DFT results

| Crystal | Space group | System | Method | Result |
|---|---|---|---|---|
| Pd4Mg3Sb | Im-3m | (110) surface plane, sites: 2 | the study of adsorption in the RPA (on RPBE's orbitals and structures) | energy of H on one atom less that at its best other site, in the RPA -0.01 eV; energy of CO on one atom less that at its best other site, in the RPA -0.26 eV |
| CsAs3O6 | C2/c | - | HSE06 | calculated band gap 5.10 eV |
| HgBeO2 | I-42d | - | r2SCAN+rVV10 | bulk modulus 148 GPa |
| VSr2O4 | I4/mmm | (010) surface plane, on: anion | r2SCAN+U | adsorption energy of H on an anion -0.42 eV |
| PbPd5Mn2 | C2/m | (001) surface plane | r2SCAN | adsorption energy of whole H2S in r2SCAN -0.27 eV |
| Pd2Os2TiHf2 | I4/mmm | - | r2SCAN | net magnetic moment 0.00 μB per atom |
| Cd8Ag15KSi8Se24S8 | P1 | spin polarization neglected | HSEsol | calculated band gap 1.45 eV |
| PrCoSn2 | P21/m | (101) surface | r2SCAN | work function 3.42 eV |
| V2MgO5 | Cmcm | - | r2SCAN+U+rVV10 | shear modulus 40 GPa; Young's modulus 108 GPa |
| In3SbS6 | P2_1/m | - | r2SCAN+rVV10 | formation energy -0.63 eV per atom |
| WMg3O6 | R3 | - | r2SCAN | bulk modulus 157 GPa |
| NiMnAl2O6 | R3 | - | r2SCAN+U | calculated band gap 2.28 eV |